Computed values

r2SCAN meta-GGA run on ordered Hf0.5Zr0.5Sb0.5P0.5 (P63mc, #186), (10-11) face, terminated by Zr over P and, on the other side, terminated by Sb over Zr and P finished: mean E_surf = 1.45 J/m^2, isotropic part of the mean tensile surface stress = 0.9 N/m
r2SCAN meta-GGA run on GdPdZn (P-62m, #189), (10-10) face, terminated by half a layer of Zn over Pd and, on the other side, terminated by half a layer of Zn over GdPdZn finished: mean E_surf = 1.25 J/m^2, isotropic part of the mean tensile surface stress = 0.5 N/m